Calculated properties

1. gas-phase reaction in which NH3 adds oxidatively to the acetylacetonato complex Ir(acac)(CO)2 to produce IrH(acac)(NH2)(CO)2, acac: acetylacetonate: ωB97M-V//ωB97X-D3(BJ) Eckart tunneling factor at the highest transition state (100 °C) 3.8, Eckart tunneling factor at the highest transition state (200 °C) 2.2, Eckart tunneling factor at the highest transition state (300 °C) 1.7, Eckart tunneling factor at the highest transition state (400 °C) 1.4
2. gas-phase ligand redistribution reaction Si(CH3)3(N(CH3)2) + Si2H6 → SiH(CH3)2(N(CH3)2) + CH3SiH2SiH3: ωB97M-V//ωB97X-D3(BJ) Eckart tunneling factor at the highest transition state (100 °C) 1.1, Eckart tunneling factor at the highest transition state (200 °C) 1.1, Eckart tunneling factor at the highest transition state (300 °C) 1, Eckart tunneling factor at the highest transition state (400 °C) 1